the gas-phase dissociation W(CO)(NH3) → W(CO) + NH3 / ωB97M-V//ωB97X-D3(BJ) (remark: not checked against measurements; a ground state's spin is unsure) / bond dissociation energy (BDE) at 0 K 1.65 eV
gas-phase dissociation Co(CO)2(NO)(NCMe) → Co(CO)2(NO) + MeCN, NCMe: acetonitrile / ωB97M-V//ωB97X-D3(BJ) (remark: not checked against measurements; spin-contaminated) / bond dissociation energy (BDE) at 0 K 0.88 eV
the gas-phase dissociation NCO → CN + O, parent molecule: the neutral radical of the isocyanato ligand / B2GP-PLYP-D3(BJ)//ωB97X-D3(BJ) (remark: not checked against measurements) / bond dissociation energy (BDE) at 0 K 5.90 eV
gas-phase dissociation GeCl4(py) → GeCl3(py) + Cl, py: pyridine / B2GP-PLYP-D3(BJ)//ωB97X-D3(BJ) (remark: not checked against measurements) / bond dissociation energy (BDE) at 0 K 3.30 eV